We ran DFT (LDA) on the (001) surface of Bi2O2Se [C2/c] (5.7 Å film) and found that its calculated direct gap E_g,dir is 1.941 eV.

When the (010) surface of Ag2SiTe3 [P21/c] (7.3 Å film) is calculated with EV93, the calculated direct gap E_g,dir is 0.621 eV.

When a (110) slab of CsAlSe2 [Ama2] (film thickness 8.3 Å) is calculated with r2SCAN+D4, the calculated direct gap E_g,dir is 2.803 eV.

When a (11-20) slab of Ba2AuO2Br [R-3m] (film thickness 4.3 Å) is calculated with r2SCAN+D4, the calculated direct gap E_g,dir is 2.642 eV.

When a freestanding sheet of NaTaBr6 [C2/m] (1 layer thick) is calculated with r2SCAN+D3(BJ), the calculated direct gap E_g,dir is 2.288 eV.

We ran PBEsol+D3(BJ) on a (11-20) slab of BaSrSeTe [R3m] (film thickness 4.6 Å) and found that its calculated direct gap E_g,dir is 2.430 eV.

When the (010) surface of BaScAuS3 [P21/m] (3.9 Å film) is calculated with DFT (PBEsol), the calculated direct gap E_g,dir is 2.661 eV.

We ran hybrid DFT (HSE06) on a (010) slab of BeZnTe2 [Pna21] (film thickness 16.5 Å) and found that its calculated direct gap E_g,dir is 3.087 eV.

We ran hybrid DFT (HSE06) on a (001) slab of Mg3WN3 [Cmcm] (film thickness 4.4 Å) and found that its calculated direct gap E_g,dir is 0.774 eV.

When a freestanding sheet of palladium(IV) fluoride (PdF4) [Cmce] (number of layers: 3) is calculated with HSE06+D3(BJ) (remark: doubtful), the calculated direct gap E_g,dir is 0.871 eV.

When a (010) slab of CsAsH [C2/m] (film thickness 8.5 Å) is calculated with HSEsol, the calculated direct gap E_g,dir is 0.583 eV.

When bulk SnO2 (rutile, P42/mnm) is measured, the band gap is 3.6 eV (direct, low temperature). When a (001) slab of stannic oxide (SnO2) [Fd-3m] (film thickness 9.0 Å) is calculated with HSE06@PBE, the calculated direct gap E_g,dir is 2.665 eV.

When the (010) surface of In2B2As3Sb [Cm] (9.3 Å film) is calculated with optB88-vdW, the calculated direct gap E_g,dir is 0.480 eV.

We ran HISS on a (11-20) film of BaAlSnH (about 11 Å thick (on the ordered crystal's own axes), with F for the outermost H) and found that its calculated direct gap E_g,dir is 1.004 eV.

When a (11-20) slab of ScCuOS [R-3m] (film thickness 9.0 Å) is calculated with DFT (PBEsol), the calculated direct gap E_g,dir is 1.071 eV.

We ran hybrid DFT (HSE06) on a (110) slab of Pb3Sn2S3Se2 [I4mm] (film thickness 8.9 Å) and found that its calculated direct gap E_g,dir is 1.163 eV.